First-principles data

Mn5Al (C2/m) / r2SCAN meta-GGA / largest on-site spin moment (sphere-integrated): 3.72 μ_B
CeB6 (Pm-3m) / r2SCAN meta-GGA / largest on-site spin moment (sphere-integrated): 0.95 μ_B; vs measured: ordered moment 0.7 μB (CaB6 type, for Ce, 1.3 K)
Ti5RhPd4 (P4/mmm) / r2SCAN meta-GGA / largest on-site spin moment (sphere-integrated): 0.65 μ_B
SrIr2O6 (P-31m) / r2SCAN meta-GGA / largest on-site spin moment (sphere-integrated): 0.72 μ_B
MnFeAl4 (P4/mmm) / r2SCAN meta-GGA / largest on-site spin moment (sphere-integrated): 2.89 μ_B
Ni2IrPt (R-3m) / r2SCAN meta-GGA / largest on-site spin moment (sphere-integrated): 0.84 μ_B
FeIrSb6 (C2/m) / r²SCAN+rVV10 / largest on-site spin moment (sphere-integrated): 1.49 μ_B / energy of the lowest competing magnetic order relative to the lowest altermagnetic order: -1.2 meV per magnetic atom
Na2Cm(CO3)(PO4) (P21/m) / r2SCAN meta-GGA / largest on-site spin moment (sphere-integrated): 6.41 μ_B
GaIrO4 (P21/c) / r2SCAN meta-GGA / largest on-site spin moment (sphere-integrated): 0.50 μ_B / energy of the lowest competing magnetic order relative to the lowest altermagnetic order: -6.6 meV per magnetic atom
NiSiO3 (C2/c) / r²SCAN+U / largest on-site spin moment (sphere-integrated): 1.73 μ_B
Mn3P4 (C2/m) / r2SCAN meta-GGA / largest on-site spin moment (sphere-integrated): 2.43 μ_B
La3CmO4Cl4 (Pmm2) / r2SCAN meta-GGA / largest on-site spin moment (sphere-integrated): 6.37 μ_B
AgZrF6 (P-1) / r2SCAN meta-GGA / largest on-site spin moment (sphere-integrated): 0.63 μ_B
Li3CeBi2 (P-3m1) / r2SCAN meta-GGA / largest on-site spin moment (sphere-integrated): 1.08 μ_B
CrHf3Se6 (R-3) / r2SCAN meta-GGA / largest on-site spin moment (sphere-integrated): 3.73 μ_B
Sc3MoMn8 (P1) / r2SCAN meta-GGA / largest on-site spin moment (sphere-integrated): 3.45 μ_B
Hf3Fe4Al (P4/mmm) / r2SCAN meta-GGA / largest on-site spin moment (sphere-integrated): 2.02 μ_B
CuAt2O6 (P21) / r²SCAN+U / largest on-site spin moment (sphere-integrated): 0.72 μ_B / energy of the lowest competing magnetic order relative to the lowest altermagnetic order: -1.1 meV per magnetic atom
Ca2HfVO6 (C2/m) / r²SCAN+U / largest on-site spin moment (sphere-integrated): 0.78 μ_B
Li8TaO6 (P-1) / r2SCAN meta-GGA / largest on-site spin moment (sphere-integrated): 0.37 μ_B
BaGd2Si3O10 (P21/m) / r2SCAN meta-GGA / largest on-site spin moment (sphere-integrated): 6.84 μ_B / energy of the lowest competing magnetic order relative to the lowest altermagnetic order: -1.1 meV per magnetic atom
FeVTe4 (C2/m) / r²SCAN+rVV10 / largest on-site spin moment (sphere-integrated): 2.53 μ_B
ThFe2SiC (Cmcm) / r2SCAN meta-GGA / largest on-site spin moment (sphere-integrated): 2.26 μ_B / energy of the lowest competing magnetic order relative to the lowest altermagnetic order: -168 meV per magnetic atom
Zr2CoGe2 (C2/m) / r2SCAN meta-GGA / largest on-site spin moment (sphere-integrated): 1.08 μ_B